[DFT (PBEsol)] trigonal ordered Cd0.5Hg0.5S0.25Se0.75 in P3m1, S_Se^× (site 1 of 3), 32-atom supercell, referenced to the pure elements: energy of formation = -0.1 eV
[TASK] tetragonal Pd8W(110) surface in I4/mmm, film thickness 17.4 Å: density of states N(E) averaged over approximately EF ± 0.2 eV = 0.661 states/eV per atom
[r2SCAN meta-GGA] Ba2SiSe3S in P21: cell volume per atom = 30 A^3/atom
[DFT (PBEsol)] Rb2TaSBr5 in I4mm (remark: doubtful): hole eff. mass (directional harmonic avg.) = 1.203 m0